r2SCAN meta-GGA predicts that interstitial-site F at the 70° asymmetric boundary joining (10 6̄ 4̄ 1) and (8 6̄ 2̄ 9̄) grain surfaces in Ru (hcp) (position 3 in the MLIP stability order of 79 sites (most stable = 1), coverage of 0.99 solute atoms per nm²) has a shortest F-Ru distance of 2.03 Å, a Bader charge of the F solute of -0.71 e and a Voronoi volume of the F solute of 13.3 Å³.
HSE06 hybrid DFT gives interstitial Ru (Ruᵢ) in B-diniobium pentoxide (C2/c) (remark: a lower state may be missing; less sure for a partly filled d or f shell; the host's gap is unsure; this method missed its lab check) a transition level above valence band (+2/+1) of 3.78 eV and a transition level below conduction band (+2/+1) of 0.39 eV.